Calculated properties

- B2SbAs (P-4m2): PBEsol (remark: doubtful: it includes the strain energy of another functional's geometry) energy of mixing from BAs and BSb in the F-43m structure 61.49 meV/atom